With r2SCAN on r2SCAN+rVV10 geometries, we obtain for a Ge atom (in C8H24GeO2SbSi2; bonded to 2 O and Sb, and to O of the surface) of the adsorbed product of the step O-Ge(OMe)3* + Sb(SiMe3)3 → O-Ge(OMe)2(Sb(SiMe3)2)* + SiMe3(OMe) (earlier: Ge(OMe)4 binds at O-H and loses OMe as MeOH) on hydroxylated α-cristobalite SiO2(101) (single silanols, 4.9 OH/nm²) (adsorbed at an areal density of 0.61/nm²) (remark: the product may have lower forms) a Bader atomic charge q(Ge) in the electronic ground state of 1.70 e. Calculations on the reaction Ru(acac)3* → Ru(acac)2* + acac* on Ru(0001) precovered with 5.7 NH per nm² (1.59 nm² cell, acac: acetylacetonate) with RPBE//rev-vdW-DF2 (remark: the barrier may be far too high, as the path may not begin at the reactant's lowest pose; DFT didn't follow the whole path; the reactant is unbound in this method, so this means little) yield an activation energy (Ea) relative to the adsorbed reactant state of 0.99 eV. Calculations on HfO2 (polar orthorhombic, No. 29) doped with Sc and P on 3.12% and 3.12% of the cation sites respectively (no applied stress, one SQS realization with cell contents Hf30ScPO64) with GGA-PBEsol (remark: not checked against measurements) yield a B_VRH of 202 GPa and a shear modulus (Voigt–Reuss–Hill average) of 101 GPa. With RPBE//r2SCAN+rVV10, we obtain for the reaction Ti(NMe2)* + F* + Ga(NMe2)3(g) → Ti(NMe2)2* + GaF(NMe2)2(g) at a top Ti atom (originally bonded to 4 O and 2 F) on fluorinated anatase TiO2(101), with 10.3 F per nm² (1.16 nm² cell) (remark: not checked against measurements; a state may be metastable) an energy change on ligand uptake of 1.28 eV. With r2SCAN on r2SCAN+rVV10 geometries, we obtain for a surface O atom (bonded to 3 Hf, and to Hf of the adsorbate; 1.1 Å below the adsorbate-free surface's top heavy atom) beside the adsorbed product of the step O-Hf(C5H5)(NMe2)2* + O → O-Hf(C5H5)(NMe2)(NMeCH2)* + OH (earlier: HfCp(NMe2)3 binds at O-H and loses NMe2 as HNMe2) on hydroxylated monoclinic HfO2(-111), with 2.3 terminal OH and 2.3 bridging OH per nm² (coverage 0.76 per nm²) (remark: the product may have lower forms) a Bader atomic charge q(O) in the electronic ground state of -1.36 e and a Bader charge on O in the core-hole state, including the charge of the hole of -0.83 e. With PBEsol ΔSCF on r2SCAN+rVV10 geometries, we obtain for a C atom (in CH3; bonded to 3 H, and to Si of the surface) of reacted HfCp2Me2 (split into C11H13FHf (with F from the slab, with no bond to the surface) and CH3 (on Si)) on β-phase Si3N4(0001) with F and NH densities of 6.0 and 6.0 per nm² (adsorbed at an areal density of 0.67/nm²) (remark: its lab check passed, but had no case like this; other products may be lower) a C 1s binding energy (referenced to the vacuum level of the adsorbate-free surface, calibrated to one measured line) of 289.39 eV. With r²SCAN, we obtain for interstitial O near the interface of SiO2 on Si3N4 (1.4 Å into the amorphous Si3N4 from interface 2, bonded to 2 Si at charge +2, bonded to 2 Si at charge -2) (remark: one site in one model; includes a wider rearrangement of the stack; the defect moves or rebonds away from this site; not converged with the cell's size; its depth differs with its charge; the same calculation in HSE06 missed its lab check) a Hubbard U of the defect level, U_eff, with q = +1 as the middle charge state of 0.67 eV. With LAK on r2SCAN geometries, we obtain for a Ga atom (neighbours O at 1.78, 1.82, 1.89 and 1.94 Å; nearest metal Ga at 2.66 Å; 3.71 Å from the defect) at an O vacancy (charge +2; the missing O was bonded to 2 In and 2 Ga; nearest metals Ga at 1.7 Å, Ga at 2.2 Å, In at 2.5 Å, In at 2.9 Å and Ga at 3.1 Å) in amorphous In-Ga mixed oxide with a molar In-to-Ga ratio of 1:5 (remark: such values missed their lab check; a learned potential made the glass; includes a lasting rearrangement of the glass) a quadrupole interaction constant C_Q of the ⁷¹Ga nucleus of -25.5 MHz and an asymmetry parameter η of the electric field gradient tensor of 0.84.